First-principles data

Compound, Space group, System, Method, Remark, Result
"siloxane-bridged (0001) surface of α-quartz SiO2, initially bare, after substitution of 2 Cl for each of 1.4 O atoms per nm²", -, "reaction O(surface) + 2 HCl(g) → 2 Cl(surface) + H2O(g), 1.44 nm² cell", rev-vdW-DF2//r2SCAN+rVV10, "not checked against measurements; a rebuilt layer, which a real surface needn't reach", mean reaction energy (from zero up to this coverage) 0.13 eV; mean reaction energy (from 0.7 per nm² up to this coverage) 0.01 eV
a single Pd adatom on one layer of pseudomorphic Pd on Ru(0001), -, -, transition-state theory on PBEsol with r2SCAN+rVV10's prefactor, "not checked against measurements; the added element's arrangement is assumed; only a scale, as the barrier is under 3 kT", rate per path of hopping in the easiest direction (100 °C) 8.9e+10 s⁻¹; rate per path of hopping in the easiest direction (250 °C) 2e+11 s⁻¹; rate per path of hopping in the easiest direction (400 °C) 3.2e+11 s⁻¹
W(110)/m-HfO2(010)/W(110) (+5.6 O/nm²), -, O atom (bonded to 3 W at 2.21 to 2.40 Å and 2 Hf at 2.29 to 2.36 Å; 1.5 Å into the monoclinic HfO2(010) from the electrode's outer plane) in a stack, r2SCAN ΔSCF, atoms' shifts narrowly missed their lab check; one small model of the interface; the shift's zero is unsure by a few tenths of an eV, core-level O 1s binding-energy shift (relative to the mean line 3 to 5.5 Å from the metal in the monoclinic HfO2(010)) 0.16 eV
bare (110) face of molybdenum, -, "inhibitor layer of phenol (bound by phenol → C6H5O* + ½ H2), 1.54 nm² cell", optB88-vdW//r2SCAN+rVV10, r2SCAN+rVV10 missed its lab check on layers' densities and losses, saturation coverage (until sites run out or further molecules gain over 2.0 eV less than the first) 2.6 molecules per nm²
sublimation 2 Cu(O2CtBu)(s) → Cu2C10H18O4(g), -, "chain structure, space group P-1, 10 formula units per primitive cell", r2SCAN+rVV10//rev-vdW-DF2, the same calculation in rev-vdW-DF2 missed its lab check on differences between like compounds, static sublimation energy (no vibrations) 173.8 kJ/mol; sublimation enthalpy at 298 K (estimated as the static energy minus 2RT) 168.8 kJ/mol
TiBr4 on Si(100)-(2×1) bearing an OH–H pair on every dimer in the same-side (non-alternating) arrangement along the row, -, "coverage 0.85 per nm², intact", RPBE-D3//r2SCAN+rVV10, not checked against measurements, adsorption energy (negative if bound) -0.71 eV
tetragonal AlTi, P4/mmm, indices of the four-atom cell, PBEsol on rescaled r2SCAN geometries, not checked against measurements, bulk ballistic conductance per area at 300 K (along [110]) 0.887 ×10¹⁵ S/m²
non-crystalline InGaZnO4, -, "In atom (bonded to 6 O at 2.08 to 2.45 Å), defect-free, quenched sample 3", LAK on r2SCAN geometries, "such values missed their lab check, which had only other elements; a learned potential made the glass", quadrupole coupling C_Q of ¹¹⁵In 236 MHz
intermediate in the gas-phase ligand-exchange reaction MoF5 + BH3 → MoHF4 + BH2F, -, "doublet, with both the old and the new bonds", PW6B95-D3(BJ)//ωB97X-D3(BJ) (ωB97X-V for some structures), not checked against measurements, enthalpy at 298 K relative to the separated reactants -82.0 kJ/mol
a shorted capacitor of polar (Pca21) ZrO2 (111) between Al(111) electrodes, -, "6 cation planes thick, fcc Al strained to fit the film, abrupt single-domain model, polarization counted from cubic fluorite, planes counted from the interface that the polarization points away from", r2SCAN+rVV10, not checked against measurements, density of states at the Fermi level in cation plane 1 0.054 per eV per cation; density of states at the Fermi level in cation plane 2 0.0038 per eV per cation; density of states at the Fermi level in cation plane 3 0.00032 per eV per cation; density of states at the Fermi level in cation plane 4 0.00041 per eV per cation; density of states at the Fermi level in cation plane 5 0.0068 per eV per cation; density of states at the Fermi level in cation plane 6 0.12 per eV per cation
4H-SiC, -, "F_C-N_C, in its lowest form at each charge", r2SCAN, not checked against measurements, transition level above valence band (0/-1) 2.58 eV; pressure coefficient of the transition level's height above the valence band (0/-1) 4 meV/GPa; pressure coefficient of the transition level's depth below the conduction band (0/-1) -2 meV/GPa
otherwise uncovered (11-20) surface of GaN, -, "reaction CH3* → CH2* + H* (decomposition of an adsorbed fragment; the group's H moves to a surface N atom that is three or more bonds from its site, and its C atom bonds to a surface Ga atom that is two bonds from its site) at two bonded surface atoms (Ga-CH3 and N-H), 1.14 nm² cell", rev-vdW-DF2//r2SCAN+rVV10, not checked against measurements, "reaction energy 1.50 eV; reaction energy (to the product, at the best site found) 0.33 eV"
gaseous TeS⁻, -, "doublet, anion of: tellurium monosulfide", ωB97X-D3(BJ), -, zero-point energy 0.027 eV; harmonic wavenumber 441 cm-1
S in place of one Ni atom 3.8 Å below the Si-terminated NiSi2(111) surface, -, S relaxes off the site, BEEF-vdW on rescaled rev-vdW-DF2 geometries, the same calculation in rev-vdW-DF2 missed its lab check on pure metals, "substitution energy (S taken from gaseous H2S minus H2, Ni returned to ferromagnetic solid Ni) 3.89 eV"
tBuNH2 adsorbed on a free monolayer of MoS2, -, "coverage 0.72 per nm², intact", r2SCAN+rVV10, -, net Bader charge on the adsorbate 0.04 e; vacuum level shift on adsorption -0.43 eV
gas-phase reaction [GaPh3]2 → 2 GaPh3, -, -, ωB97M-V//PBE0-D3(BJ), not checked against measurements; the dimer is a loose pair, dissociation enthalpy at 298 K 69.1 kJ/mol; Gibbs energy of reaction at 298 K and 1 bar 7 kJ/mol; Gibbs energy of reaction at 500 K and 1 bar -39 kJ/mol; Gibbs energy of reaction at 700 K and 1 bar -85 kJ/mol
the reaction HCl* → Cl* + H* on Al-terminated θ-CuAl2(001), -, -, RPBE//rev-vdW-DF2, not checked against measurements, reaction energy (each species adsorbed separately) -1.35 eV
"Ir(111), with a quarter layer of O in fcc hollows (2×2), after adsorbing 11.8 Cl per nm²", -, 1.02 nm² cell, RPBE//r2SCAN+rVV10, "a rebuilt layer, which a real surface needn't reach; r2SCAN+rVV10 missed its lab check on level shifts; r2SCAN+rVV10's magnetism here may be an artefact", work function 6.63 eV; change in work function from the unmodified surface 1.20 eV
"bare InP film surface, (110) orientation", -, "reaction Hf(NMe2)4 → Hf(NMe2)3* + NMe2* (dissociative adsorption), 1.47 nm² cell", HSE06-D3(BJ)//r2SCAN+rVV10, r2SCAN+rVV10 missed its lab check on barriers; a lower path may exist; the saddle may be that of another motion, activation barrier (from the adsorbed state) 0.95 eV; transition-state energy (relative to the separated reactants) -1.34 eV; reverse barrier 0.04 eV; overall barrier (largest rise from any state to a later one) 0.95 eV
gaseous TaCl3, -, name: tantalum trichloride, ωB97X-D3(BJ), a ground state's spin is unsure, Hirshfeld charge on the Ta atom 0.37 e; Hirshfeld charge on each Cl atom -0.13 e
[Ni(H2O)6]²⁺ + C6H5N3 ⇌ [Ni(C6H5N3)(H2O)5]²⁺ + H2O in water, -, "ligand, in any protonation state: benzotriazole", r2SCAN-D4/SMD//B3LYP-D4 with 12 explicit outer waters, the same calculation in ωB97M-V/SMD missed its lab check; the method's mean absolute error on like measurements is 1.9 log units, log10 of the binding constant at 25 °C 2.2
α-Si3N4, -, "Cd_Si, on the 6c site with 4 N neighbours at a mean 1.73 Å", HSE06, this charge state isn't settled, "distance from the Cd atom to its nearest neighbour, N (charge -2) 2.06 Å; displacement of the Cd atom from the lattice site (charge -2) 0.07 Å; distance from the Cd atom to its nearest neighbour, N (charge -4) 2.06 Å; displacement of the Cd atom from the lattice site (charge -4) 0.09 Å"
dissociation of AsOBr⁻ into AsO and Br⁻ in the gas phase, -, -, ωB97M-V//ωB97X-D3(BJ), not checked against measurements, dissociation energy at 0 K 1.36 eV
tetragonal Ta4N5, I4/m, -, r2SCAN+rVV10//rev-vdW-DF2, not checked against measurements, harmonic free energy of formation at 200 °C (from solid Ta and N2 gas at 1 bar) -1.078 eV/atom; harmonic free energy of formation at 300 °C (from solid Ta and N2 gas at 1 bar) -1.026 eV/atom; harmonic free energy of formation at 400 °C (from solid Ta and N2 gas at 1 bar) -0.975 eV/atom